DFT results

Compound, Space group, System, Method, Result
tetragonal Cr1 Cs4 Te4, I-42m, -, HSE03, max. atomic spin moment m_s 2.876 μB
rhombohedral Ag1 C1 N1 O1, R3m, lattice fixed to that of NaNCO, SCAN, calculated smallest direct gap 1.946 eV
tetragonal Ba3 Lu2 Se6, I4/mmm, -, DFT-PBEsol, cell volume per atom 31.9 Å3/atom
SiBr4, C2/c, at 8 GPa, r2SCAN+D3(BJ), hole effective mass (harmonic mean over directions) 1.197 m_0